DFT results

gaseous LaMeCl (name: chloro(methyl)lanthanum) was studied in ωB97M-V//ωB97X-D3(BJ) (remark: not checked against measurements), where its adiabatic ionization energy equals 5.51 eV.
gaseous TaCl2(NEtMe) (name: dichloro(ethylmethylamido)tantalum) was studied in ωB97M-V//ωB97X-D3(BJ) (remark: not checked against measurements; a ground state's spin is unsure; spin-contaminated), where its adiabatic ionization energy equals 6.52 eV.